Calculations on Ba2N2Cl in C2/c with r2SCAN meta-GGA yield a mean distance from the Cl site to its 6 nearest neighbours of 3.307 Å.

With r2SCAN meta-GGA, we obtain for ordered K0.5Na0.5TlCl2 in P2/m a mean distance from the Cl site to its 6 nearest neighbours of 3.110 Å.

With r2SCAN meta-GGA, we obtain for GaIn2NaCl4 in P2/m a mean distance from the Cl site to its 6 nearest neighbours of 3.059 Å.